Pt2AgZn (Pmm2) | WC | density of electronic states g(E) within roughly 0.2 eV on either side of the Fermi level: 0.398 states/eV per atom | ⟨v<sub>F</sub>⟩: 6.511 10⁵ m/s
SrCaGe<sub>2</sub>Se<sub>4</sub> (P2/m), +2.4% biaxial strain in the (001) plane, other dimensions held | PBEsol (remark: without LO-TO splitting) | highest optical phonon frequency at Γ: 193 1/cm